First-principles data

Task: estimate the the Bethe-Salpeter equation (on r2SCAN's bands) result for ordered Ba₀.₈Sr₀.₂O (I4/m).
Answer: Eb^BSE (lowest singlet exciton) 0.361 eV, energy of the lowest singlet exciton relative to the lowest triplet 7.4 meV, lowest bright exciton oscillator strength for optimally polarised light 0.3 per nm³, total oscillator strength f_tot of the first bright exciton 0.22 per nm³ and E(first bright exciton) − E(S1) 101 meV

Q: What does the Bethe-Salpeter equation (on r2SCAN's bands) give for Na2Ti3O7-type lithium trititanate?
A: The Eb^BSE (lowest singlet exciton) is 0.870 eV, the lowest bright exciton oscillator strength for optimally polarised light is 1.21 per nm³, the total oscillator strength f_tot of the first bright exciton is 0.40 per nm³, the E(first non-dark singlet) − E(S1) is 2 meV and the E(first bright exciton) − E(S1) is 2 meV.

Q: What does the Bethe-Salpeter equation (on r2SCAN's bands) give for ditellurium pentoxide (Te₂O₅) (P2₁)?
A: The Eb^BSE (lowest singlet exciton) is 0.562 eV, the energy of the lowest singlet exciton relative to the lowest triplet is 164.9 meV, the lowest bright exciton oscillator strength for optimally polarised light is 1.2 per nm³, the total oscillator strength f_tot of the first bright exciton is 0.41 per nm³, the E(first non-dark singlet) − E(S1) is 0.000 meV and the E(first bright exciton) − E(S1) is 129 meV.

Task: estimate the the Bethe-Salpeter equation (on r2SCAN's bands) result for BiTeO4 (Cc).
Answer: Eb^BSE (lowest singlet exciton) 0.364 eV, energy of the lowest singlet exciton relative to the lowest triplet 134.0 meV, lowest bright exciton oscillator strength for optimally polarised light 1.3 per nm³, total oscillator strength f_tot of the first bright exciton 0.44 per nm³, E(first non-dark singlet) − E(S1) 98 meV and E(first bright exciton) − E(S1) 98 meV

Q: What does the Bethe-Salpeter equation (on r2SCAN's bands) give for Cs₃Nb₂S₁₁ (P2₁/c)?
A: The Eb^BSE (lowest singlet exciton) is 0.730 eV, the energy of the lowest singlet exciton relative to the lowest triplet is 199.1 meV and the E(first non-dark singlet) − E(S1) is 0.000 meV.

Task: estimate the the Bethe-Salpeter equation (on r2SCAN's bands) result for Na₂CdS₂ (Ibam).
Answer: Eb^BSE (lowest singlet exciton) 0.230 eV, E(first bright exciton) − E(S1) 0.000 meV, E(first non-dark singlet) − E(S1) 0.000 meV, total oscillator strength f_tot of the first bright exciton 0.59 per nm³, lowest bright exciton oscillator strength for optimally polarised light 1.8 per nm³ and energy of the lowest singlet exciton relative to the lowest triplet 27.1 meV

Q: What does the Bethe-Salpeter equation (on r2SCAN's bands) give for NaNbS₆ (Cc)?
A: The Eb^BSE (lowest singlet exciton) is 0.577 eV, the energy of the lowest singlet exciton relative to the lowest triplet is 180.3 meV and the E(first non-dark singlet) − E(S1) is 0.000 meV.

Q: What does the Bethe-Salpeter equation (on r2SCAN's bands) give for Na₃Ti₂Si₂O₈(PO₄) (Cc)?
A: The Eb^BSE (lowest singlet exciton) is 1.485 eV, the energy of the lowest singlet exciton relative to the lowest triplet is 189.4 meV, the lowest bright exciton oscillator strength for optimally polarised light is 0.5 per nm³, the total oscillator strength f_tot of the first bright exciton is 0.176 per nm³, the E(first non-dark singlet) − E(S1) is 120 meV and the energy difference ΔE between the lowest bright exciton and the lowest singlet state is 469 meV.

Task: estimate the the Bethe-Salpeter equation (on r2SCAN's bands) result for cubic scandium oxide.
Answer: Eb^BSE (lowest singlet exciton) 0.538 eV, lowest bright exciton oscillator strength for optimally polarised light 0.3 per nm³, total oscillator strength f_tot of the first bright exciton 0.26 per nm³, E(first non-dark singlet) − E(S1) 151 meV and E(first bright exciton) − E(S1) 280 meV

Task: estimate the the Bethe-Salpeter equation (on r2SCAN's bands) result for strontium pyroantimonate weberite (gap: G0W0).
Answer: Eb^BSE (lowest singlet exciton) 0.406 eV, E(first bright exciton) − E(S1) 269 meV, E(first non-dark singlet) − E(S1) 145 meV and energy of the lowest singlet exciton relative to the lowest triplet 87.0 meV

Q: What does the Bethe-Salpeter equation (on r2SCAN's bands) give for SmTmO3 (Pnma)?
A: The Eb^BSE (lowest singlet exciton) is 0.575 eV, the energy of the lowest singlet exciton relative to the lowest triplet is 63.4 meV, the lowest bright exciton oscillator strength for optimally polarised light is 1.4 per nm³, the total oscillator strength f_tot of the first bright exciton is 0.47 per nm³, the E(first non-dark singlet) − E(S1) is 0.000 meV and the E(first bright exciton) − E(S1) is 0.000 meV.

Q: What does the Bethe-Salpeter equation (on r2SCAN's bands) give for K3BiO3 (P213) (gap: G0W0)?
A: The Eb^BSE (lowest singlet exciton) is 1.372 eV, the E(first bright exciton) − E(S1) is 0.000 meV, the E(first non-dark singlet) − E(S1) is 0.000 meV, the total oscillator strength f_tot of the first bright exciton is 0.23 per nm³, the lowest bright exciton oscillator strength for optimally polarised light is 0.2 per nm³ and the energy of the lowest singlet exciton relative to the lowest triplet is 680.3 meV.

Task: estimate the the Bethe-Salpeter equation (on r2SCAN's bands) result for ordered PbZr₀.₅Ti₀.₅O₃ (P4mm).
Answer: Eb^BSE (lowest singlet exciton) 0.409 eV, energy of the lowest singlet exciton relative to the lowest triplet 36.0 meV, lowest bright exciton oscillator strength for optimally polarised light 0.4 per nm³, total oscillator strength f_tot of the first bright exciton 0.24 per nm³, E(first non-dark singlet) − E(S1) 0.000 meV and E(first bright exciton) − E(S1) 265 meV

Q: What does the Bethe-Salpeter equation (on r2SCAN's bands) give for orthorhombic zinc silicon nitride (Pna2₁) (gap: HSE06)?
A: The Eb^BSE (lowest singlet exciton) is 0.183 eV, the E(first bright exciton) − E(S1) is 0.000 meV, the E(first non-dark singlet) − E(S1) is 0.000 meV, the total oscillator strength f_tot of the first bright exciton is 0.27 per nm³ and the lowest bright exciton oscillator strength for optimally polarised light is 0.8 per nm³.

Q: What does the Bethe-Salpeter equation (on r2SCAN's bands) give for disodium cyanamide (Na₂CN₂) (C2/m)?
A: The Eb^BSE (lowest singlet exciton) is 1.308 eV, the E(first bright exciton) − E(S1) is 965 meV, the E(first non-dark singlet) − E(S1) is 413 meV, the total oscillator strength f_tot of the first bright exciton is 0.29 per nm³, the lowest bright exciton oscillator strength for optimally polarised light is 0.9 per nm³ and the energy of the lowest singlet exciton relative to the lowest triplet is 544.1 meV.

Task: estimate the the Bethe-Salpeter equation (on r2SCAN's bands) result for β-mercuric chromate.
Answer: Eb^BSE (lowest singlet exciton) 0.509 eV, energy of the lowest singlet exciton relative to the lowest triplet 308.2 meV, lowest bright exciton oscillator strength for optimally polarised light 0.6 per nm³, total oscillator strength f_tot of the first bright exciton 0.20 per nm³, E(first non-dark singlet) − E(S1) 113 meV and E(first bright exciton) − E(S1) 113 meV